Simulation summary

Ta3Fe2Si (space group P-3m1) was studied in DFT-r2SCAN, where its formation energy equals -0.1 eV/atom.
Within DFT-r2SCAN, CuWO3 (space group P2/c) is found to have a formation energy of -1.8 eV/atom.
Within r2SCAN+U, AgCuO2 (space group C2) is found to have a formation energy of -0.5 eV/atom.
Ga6Se (space group P21/c) was studied in DFT-r2SCAN, where its formation energy equals -0.1 eV/atom.